Calculated properties

When CH2CH2I adsorbed on Ir(111) precovered with 1.9 (EtCp) per nm² (1.61 nm² cell) is calculated with rev-vdW-DF2 (remark: this method missed its lab check on clean surfaces; the clean surface's cell may differ in width), the change in adsorption energy from the clean surface (positive if weaker) is 0.28 eV.
When cleavage fracture on (001) planes in ZrO₂ in P4₂/nmc (tetragonal structure) is calculated with DFT-r2SCAN (remark: this method missed its lab check; leaves out plastic flow and lattice trapping), the Griffith mode-I fracture toughness is 0.68 MPa m^0.5.
When the reaction GaCl(g) + NH2* → NH(GaHCl)* (insertion in a surface bond) at a surface Al atom on H-passivated AlN(0001), except at the reaction site (θ(H) = 3/4, H adsorbed on a neighbouring Al atom, in-plane cell area 1.00 nm²) is calculated with transition-state theory on r2SCAN+rVV10 (remark: not checked against measurements; a lower path may exist; the surface rearranged as it relaxed), the log10 of the rate of crossing the barrier in s⁻¹ (from the gas at 1 Torr, per free site, 1100 °C) is 1.8, the log10 of the rate of crossing the barrier in s⁻¹ (from the gas at 1 Torr, per free site, 1350 °C) is 1.9, the log10 of the rate of crossing the barrier in s⁻¹ (from the gas at 1 Torr, per free site, 1600 °C) is 2.0, the log10 of the rate constant of crossing the barrier in s⁻¹ (from the adsorbed state, 1100 °C) is 4.6, the log10 of the rate constant of crossing the barrier in s⁻¹ (from the adsorbed state, 1350 °C) is 6.0 and the log10 of the rate constant of crossing the barrier in s⁻¹ (from the adsorbed state, 1600 °C) is 6.9.
We ran r2SCAN+rVV10//rev-vdW-DF2 on the reaction Al(C2H5)F* → AlF* + C2H5* on Al-terminated Ni2Al3(10-11) (remark: the same calculation in rev-vdW-DF2 missed its lab check; the barrier may be too low, as DFT didn't follow the whole path) and found that its activation barrier from the adsorbed reactant is 0.44 eV.